a-Ta2O5 with OH coverage of 4.7 nm⁻², C atom (bonded to 3 H and O) of intact adsorbed MeOH, at a coverage of 0.79/nm²; PBEsol ΔSCF on r2SCAN+rVV10 geometries (remark: its lab check passed, but had no case like this; one small patch, and a learned potential made the glass; the surface is metastable, as it has a lower form); C 1s core ionization energy (relative to the vacuum level of the surface with no adsorbate, calibrated using one experimental peak) 291.50 eV
a bilayer of BiTeBr (Te-Bi-Br from the bottom) on BiTeBr (Br-Bi-Te from the bottom) sliding from AcB CbA to AcB AcB stacking, sites lettered from the bottom, anions in capitals; r2SCAN+rVV10 (remark: not checked against measurements); peak interlayer shear stress (out of AcB AcB stacking) 339 MPa
reaction Hdmap* → dmap* + H* on Al/Cu-terminated θ-CuAl2(101), Hdmap: 1-dimethylamino-2-propanol, dmap: 1-dimethylamino-2-propoxide; RPBE//rev-vdW-DF2 (remark: not checked against measurements); energy change of the surface reaction, each species adsorbed on its own -0.78 eV
[M − Cl]⁻ channel of gas-phase DEA to M = NbCl5(py), yielding NbCl4(py)⁻, py: pyridine; PBE0-D3(BJ)//ωB97X-D3(BJ) (remark: not checked against measurements); thermochemical threshold Eth(0 K) 0.74 eV
ordered GeSe₀.₂₅S₀.₇₅ [P1̄], Gd dopant on a Ge site, ordered alloy, Wyckoff position 2i, coordinated by 3 S at an average distance of 2.44 Å; r2SCAN+rVV10 with HSE06 band edges (remark: a further charge may be stable; this method missed its lab check); highest stable charge q 1 e; lowest stable charge state 0.00 e
reaction [CH3][N]1[SiH]2[N]([CH3])[C]12[CH3]* → [CH3][N]1[Si]2[N]([CH3])[C]12[CH3]* + H* on Co(0001); optB88-vdW//rev-vdW-DF2 (remark: not checked against measurements); energy change of the surface reaction, each species adsorbed on its own -0.24 eV
a Ga vacancy near the interface of pseudomorphic Al0.5Ga0.5N on GaN(0001), 4.2 Å into the GaN from interface 2, the N face, (000-1), of GaN against Al0.5Ga0.5N, at a site bonded to 4 N; HSE06 (remark: one site in one model; a metastable level; a broken-symmetry spin state; this method missed its lab check); vertical transition level relative to the valence band maximum of GaN, q = +1 → 0 1.08 eV; E(q = 0, geometry of q = +1) − E(q = 0, relaxed geometry) 0.38 eV; vertical transition level relative to the valence band maximum of GaN, q = 0 → +1 0.22 eV; E(q = +1, geometry of q = 0) − E(q = +1, relaxed geometry) 0.48 eV; mass-weighted distortion ΔQ (+1/0) 1.9 amu^½ Å
TaN [Fm-3m, #225], free-standing 1.09 nm thick (110) film, 7 atomic layers thick, [001] transport direction, T = 300 K; PBEsol on rescaled r2SCAN geometries (remark: not checked against measurements); Sharvin conductance per unit width with EF shifted by -0.2 eV 12.1 G₀/nm; Sharvin conductance per unit width with EF shifted by -0.1 eV 11.9 G₀/nm; Sharvin conductance per unit width with EF shifted by +0.1 eV 9.94 G₀/nm; Sharvin conductance per unit width with EF shifted by +0.2 eV 9.37 G₀/nm
amorphous W36Si14N50; r2SCAN (remark: not checked against measurements; a learned potential made the glass); mean number of N neighbors of a Si atom (within 2.2 Å) 3.2
Br-terminated Si(100)-(2×1) (one Br per dimer atom), etch step (*Si)2SiBr2 + HCl(g) → (*Si)SiBr2Cl + *SiH (HCl breaking the Si-Si back bond; once the site has reacted with 1 Br2), simulation box with 1.18 nm² in-plane area; r2SCAN+rVV10 (remark: includes the strain of a crowded layer; one ligand starts as a bridge to another atom); difference in outward supercell dipole between the transition state and the starting surface (TS minus surface) -0.09 e Å; Hirshfeld charge at the saddle point on the Cl atom taking part in the reaction -0.16 e; Hirshfeld charge at the saddle point on the H atom taking part in the reaction -0.03 e; change in outward dipole moment per cell from the initial surface to the adsorbed products 0.01 e Å
In-Ga-Zn oxide (amorphous, 3:2:1 metal atomic ratio), Ga atom (bonded to 6 O; 3.65 Å from the defect) at an O vacancy holding one H (charge +1; as H on metal; the missing O was bonded to 1 In, 2 Ga and 1 Zn; nearest metals Ga at 1.9 Å, In at 2.4 Å, Zn at 2.5 Å, Ga at 2.6 Å and Ga at 3.5 Å); LAK on r2SCAN geometries (remark: such values missed their lab check; a learned potential made the glass); ⁷¹Ga quadrupolar coupling constant C_Q 15.3 MHz
gaseous BCl2(hfac), name: dichloro(hexafluoroacetylacetonato)borane; binary-encounter-Bethe (BEB) theory on Hartree-Fock orbitals with an ωB97M-V threshold (remark: not checked against measurements); total electron-impact ionization cross section at 100 eV 21.3 Å²; total electron-impact ionization cross section at 200 eV 18.7 Å²; total electron-impact ionization cross section at 500 eV 11.9 Å²; total electron-impact ionization cross section at 1000 eV 7.49 Å²
3C-SiC [F-43m], Mn on Si's site, charge +1, 2 unpaired electrons; HSE06 (partly with r2SCAN force constants) + T-matrix (remark: not checked against measurements; the defect's scattering is probably a little low; a charged defect's resonance can depend on the cell's size; leaves out scattering by the defect's spin or reorientation; from a small supercell, whose images affect the defect strongly); f_res,min from the phonon scattering phase shifts, sharp or broad resonance 6.9 THz
shorted MFM stack of NbN(110)/o-Hf0.5Zr0.5O2(001) (Pca21)/NbN(110), 8 cation monolayers, chemically ordered, rocksalt NbN epitaxially strained to the ferroelectric, atomically sharp interfaces, monodomain, P referenced to the Fm-3m fluorite phase; PBEsol on r2SCAN+rVV10 geometries (remark: not checked against measurements); internal electric field along the film normal (positive along the polarization) -8.0 MV/cm
cubic In2O3, Be-for-In substitution (BeIn), charge 0, spin 1/2, on the In site with 6 O at a mean 2.19 Å, about C1 symmetry, nucleus: In with 6 O at 2.18 to 2.20 Å, 3.7 Å from the atom with the most spin; HSE06 (remark: a lower, rearranged state exists; the isotropic part lacks core polarization); smallest-magnitude principal value of the ¹¹⁵In hyperfine tensor -12.9 MHz; A(¹¹⁵In) principal value (second largest in magnitude) -13.1 MHz; ¹¹⁵In HFC tensor principal value of greatest magnitude -14.2 MHz
gaseous Zn(MeCp), name: (methylcyclopentadienyl)zinc; G0W0@ωB97X-D3(BJ)//ωB97X-D3(BJ) (remark: not checked against measurements); electron binding energy of occupied level 19, numbered downward from the highest with degenerate levels taken together 26.8 eV
C [Fd-3m, #227], Al-Al pair (AlC–AlC), charge +1, spin 1/2, about Cs symmetry, nucleus: C with 4 C at 1.53 to 1.54 Å, 2.4 Å from the atom with the most spin, mean of 2 alike; r2SCAN on HSE06 geometries (remark: in a test radical the isotropic part was over 25% off the all-electron value); carbon-13 contact hyperfine coupling 16.1 MHz; anisotropic ¹³C HFC A_aniso (A∥ = A_iso + 2A_aniso) 4.89 MHz
amorphous In-Zn oxide (In:Zn = 1:5), nearest metal to an H on metal at an O vacancy holding one H (charge -1; with two electrons trapped on metals); HSE06 ΔSCF on r2SCAN geometries (remark: not checked against measurements; a learned potential made the glass; most sites may ionize in a larger cell; some sites include a lasting rearrangement of the glass; most sites are probably less stable than at charge +1); Zn 2p ΔBE spread (1σ over the 16 selected sites that are Zn) 0.29 eV
gaseous Fe(C6H12NS2)3 (C6H12NS2 has SMILES CCN(C(=S)[S-])C(C)C), from the P21/c structure with 4 formula units per primitive unit cell; rev-vdW-DF2; permanent dipole moment 0.38 D; average Fe–S bond length 2.284 angstrom
O vacancy defect near the interface of an amorphous SiO2 film with a β-Ga2O3(-201) substrate, interface 1, depth 5.7 Å into a-SiO2, 2 silicon neighbors; TASK (remark: one site in one model; a metastable level in HSE06; not converged with the cell's size; the same calculation in HSE06 missed its lab check); (+2/+1) charge-state transition level above the valence-band edge of β-Ga2O3 2.16 eV
α-quartz SiO2(10-10) with 7.6 vicinal silanols per nm², after replacing 5.3 OH per nm² by F, removal of one surface atom as SiF4(g), periodic surface cell, 1.31 nm² in area; r2SCAN+rVV10 (remark: not checked against measurements; an upper bound); lowest removal energy found among the sites, with any ligands supplied by the surface 5.33 eV
zinc-blende Si0.5Ge0.5, vacancy-Ga pair (VGe–GaSi), chemically ordered alloy, total spin moment of 1 μ_B in the 0 charge state and 2 μ_B in the -1 charge state; HSE06 (remark: the same atoms are lower as another defect; the spin is unsure; such energies were too low in their lab check); photon energy of vertical emission on electron capture at charge 0, if radiative 0.45 eV; optical ionization energy (vertical) for electron detrapping from charge -1 0.80 eV; vertical transition energy for radiative hole capture, initial charge state -1 0.29 eV; E_opt (vertical), hole photoionization to the valence band from charge 0 0.64 eV
adsorbate-free m-ZrO2(-111), etch step NF3(g) → 2 F (each on 1 Zr) + F (on 2 Zr) + N (on 1 O), which forms NO, with the surface's Zr-O and Zr-O parted, where the NO is held as a cation (NF3 breaking its N-F bond), periodic surface cell, 1.33 nm² in area; rev-vdW-DF2//r2SCAN+rVV10 (remark: not checked against measurements); E_ads before reaction (negative = bound) -0.33 eV; reaction energy from the separated reactants to the product -5.13 eV
reaction Al(CH3CH(CH2)CH3)2(Me-amd)* → Al(CH3CH(CH2)CH3)(Me-amd)* + CH3CH(CH2)CH3* on Al-terminated Ni2Al3(10-11), Me-amd: N,N'-dimethylacetamidinate; harmonic transition-state theory on optB88-vdW//rev-vdW-DF2 (remark: the same calculation in rev-vdW-DF2 missed its lab check on barriers; the barrier may be too low, as DFT didn't follow the whole path); log₁₀ of the forward rate constant kf (s⁻¹) at 200 °C 7.1; log₁₀ of the forward rate constant kf (s⁻¹) at 300 °C 8.1; log₁₀ of the forward rate constant kf (s⁻¹) at 400 °C 8.7; log10 of the reverse rate coefficient in s⁻¹ per surface site at 300 °C, for unit coverages of the reacting species -1.4; common logarithm of the reaction probability per molecule striking the surface from the gas at 300 °C 0.0